Formula & Case & Theory & Remark & Result \\
\hline
isolated neutral Mn–Mo atom pair & ΔE = E$_{pair}$ − ΣE_atom, lowest electronic state identified & scalar-relativistic LDA & not checked against measurements & interaction energy ΔE$_{int}$ at 1.2 Å 27.20 eV; interaction energy ΔE$_{int}$ at 1.3 Å 12.75 eV; interaction energy ΔE$_{int}$ at 1.4 Å 4.375 eV; interaction energy ΔE$_{int}$ at 1.5 Å -0.183 eV; interaction energy ΔE$_{int}$ at 1.6 Å -2.422 eV; interaction energy ΔE$_{int}$ at 1.8 Å -3.383 eV \\
isolated neutral Ar–Bi atom pair & ΔE = E$_{pair}$ − ΣE_atom, lowest electronic state identified & scalar-relativistic r²SCAN & not checked against measurements; lacks spin-orbit coupling, which matters here & interaction energy ΔE$_{int}$ at 2.8 Å 0.699 eV; interaction energy ΔE$_{int}$ at 3 Å 0.376 eV; interaction energy ΔE$_{int}$ at 3.25 Å 0.164 eV; interaction energy ΔE$_{int}$ at 3.5 Å 0.065 eV; interaction energy ΔE$_{int}$ at 3.75 Å 0.020 eV \\
isolated neutral Ca–Br atom pair & ΔE = E$_{pair}$ − ΣE_atom, lowest electronic state identified & scalar-relativistic r²SCAN & not checked against measurements & interaction energy ΔE$_{int}$ at 0.25 Å 7675.3 eV; interaction energy ΔE$_{int}$ at 0.3 Å 5002.8 eV; interaction energy ΔE$_{int}$ at 0.35 Å 3456.9 eV; interaction energy ΔE$_{int}$ at 0.4 Å 2484.2 eV; interaction energy ΔE$_{int}$ at 0.45 Å 1764.4 eV; interaction energy ΔE$_{int}$ at 0.5 Å 1272.0 eV \\
isolated neutral K–Sc atom pair & ΔE = E$_{pair}$ − ΣE_atom, lowest electronic state identified & scalar-relativistic MP2 & not checked against measurements & interaction energy ΔE$_{int}$ at 0.5 Å 877.6 eV; interaction energy ΔE$_{int}$ at 0.7 Å 332.5 eV; interaction energy ΔE$_{int}$ at 0.8 Å 205.2 eV; interaction energy ΔE$_{int}$ at 0.9 Å 129.7 eV; interaction energy ΔE$_{int}$ at 1 Å 88.20 eV; interaction energy ΔE$_{int}$ at 1.1 Å 63.10 eV \\
isolated system of two neutral palladium atoms & ΔE = E$_{pair}$ − ΣE_atom, lowest electronic state identified & scalar-relativistic Hartree-Fock & not checked against measurements & interaction energy ΔE$_{int}$ at 2.4 Å -0.031 eV \\
isolated neutral K–Co atom pair & ΔE = E$_{pair}$ − ΣE_atom, lowest electronic state identified & scalar-relativistic ωB97M-V & not checked against measurements & interaction energy ΔE$_{int}$ at 1.8 Å 2.030 eV; interaction energy ΔE$_{int}$ at 2 Å 0.742 eV; interaction energy ΔE$_{int}$ at 2.2 Å -0.035 eV; interaction energy ΔE$_{int}$ at 2.4 Å -0.515 eV \\
isolated neutral Mg–Hg atom pair & ΔE = E$_{pair}$ − ΣE_atom, lowest electronic state identified & scalar-relativistic LDA & not checked against measurements & interaction energy ΔE$_{int}$ at 0.25 Å 9068.7 eV; interaction energy ΔE$_{int}$ at 0.3 Å 5817.3 eV; interaction energy ΔE$_{int}$ at 0.35 Å 3922.4 eV; interaction energy ΔE$_{int}$ at 0.4 Å 2744.0 eV; interaction energy ΔE$_{int}$ at 0.45 Å 1964.1 eV; interaction energy ΔE$_{int}$ at 0.5 Å 1429.4 eV \\
isolated neutral Ar–K atom pair & ΔE = E$_{pair}$ − ΣE_atom, lowest electronic state identified & scalar-relativistic r²SCAN & not checked against measurements & interaction energy ΔE$_{int}$ at 0.15 Å 11829.2 eV; interaction energy ΔE$_{int}$ at 0.2 Å 6799.3 eV; interaction energy ΔE$_{int}$ at 0.25 Å 4357.7 eV; interaction energy ΔE$_{int}$ at 0.3 Å 2971.0 eV; interaction energy ΔE$_{int}$ at 0.35 Å 2045.2 eV; interaction energy ΔE$_{int}$ at 0.4 Å 1455.2 eV \\
isolated neutral Co–Hg atom pair & ΔE = E$_{pair}$ − ΣE_atom, lowest electronic state identified & scalar-relativistic Hartree-Fock & not checked against measurements & interaction energy ΔE$_{int}$ at 0.35 Å 7685.5 eV; interaction energy ΔE$_{int}$ at 0.4 Å 5225.9 eV; interaction energy ΔE$_{int}$ at 0.45 Å 3683.0 eV; interaction energy ΔE$_{int}$ at 0.5 Å 2661.3 eV; interaction energy ΔE$_{int}$ at 0.6 Å 1422.4 eV; interaction energy ΔE$_{int}$ at 0.7 Å 784.4 eV \\
isolated neutral As–Br atom pair & ΔE = E$_{pair}$ − ΣE_atom, lowest electronic state identified & scalar-relativistic r²SCAN & not checked against measurements & interaction energy ΔE$_{int}$ at 2 Å -2.005 eV; interaction energy ΔE$_{int}$ at 2.2 Å -2.868 eV \\
isolated neutral Cs–Bi atom pair & ΔE = E$_{pair}$ − ΣE_atom, lowest electronic state identified & scalar-relativistic Hartree-Fock & not checked against measurements; lacks spin-orbit coupling, which matters here & interaction energy ΔE$_{int}$ at 2 Å 13.22 eV; interaction energy ΔE$_{int}$ at 2.2 Å 7.354 eV; interaction energy ΔE$_{int}$ at 2.4 Å 4.350 eV; interaction energy ΔE$_{int}$ at 2.6 Å 2.689 eV; interaction energy ΔE$_{int}$ at 2.8 Å 1.366 eV; interaction energy ΔE$_{int}$ at 3 Å 0.626 eV \\
isolated neutral Ni–Xe atom pair & ΔE = E$_{pair}$ − ΣE_atom, lowest electronic state identified & scalar-relativistic ωB97M-V & not checked against measurements & interaction energy ΔE$_{int}$ at 2.2 Å 0.869 eV; interaction energy ΔE$_{int}$ at 2.4 Å 0.337 eV; interaction energy ΔE$_{int}$ at 2.6 Å 0.136 eV; interaction energy ΔE$_{int}$ at 2.8 Å 0.062 eV \\